Calculated properties

formula	symmetry	method	reflectance (450 nm) [%]	reflectance (550 nm) [%]	reflectance (633 nm) [%]	reflectance (650 nm) [%]
CaMg₂Pd₂	I4/mmm, no. 139	r2SCAN	56	66	74	75
MgZr3N	Pmmm	r2SCAN	52	56	58	58
Mg₃AlSn₂	Cmmm, no. 65	r2SCAN	75	78	74	72
MnPt3	I4/mmm	r2SCAN	66	65	63	63
ZrAl3-type Pd3Tl	I4/mmm	r2SCAN	56	63	67	68
Y3NiAl3Si2	P-62m	r2SCAN	49	50	49	50
alpha-ZrSb₂	-	r2SCAN	52	50	52	52
Au₅Al₃	P4/mmm, no. 123	r2SCAN	62	64	67	68
Sc₂HfIr₃Ge₃	Amm2, no. 38	r2SCAN	43	43	50	50
L12 FePt3	Pm-3m	r2SCAN	70	70	73	73
SrNiSiN	P4/nmm, no. 129	r2SCAN	26	35	35	36
ZrFePt₂	P4/mmm, no. 123	r2SCAN	59	58	58	58
Y₂Ru₂Zn₂C	C2/m, no. 12	r2SCAN	54	54	51	51
Sc₂MgSi₂	P4/mbm, no. 127	r2SCAN	47	51	52	52
Sr₂YPdO₆	Fm3̄m, no. 225	r2SCAN	20	15	12	12
YMg₉Cu₂	I4₁/amd, no. 141	r2SCAN	72	69	72	73
Ta₂NbW	P4/mmm, no. 123	r2SCAN	49	48	53	55
Y₂PtGa₁₀	I4/mmm, no. 139	r2SCAN	62	63	63	63
SrNi₂Pt	R3̄m, no. 166	r2SCAN	53	48	52	53
Ti2CN	P4/mmm	r2SCAN	36	31	31	32
Pd9AgZn2	P4/mmm	r2SCAN	62	63	65	65
Zr₅Sn₃B	P6₃/mcm, no. 193	r2SCAN	48	53	49	48
Hf₃Pt₁₂Ga	P4/mmm, no. 123	r2SCAN	59	57	61	60
MgZrAu₄	C2/m, no. 12	r2SCAN	46	51	48	48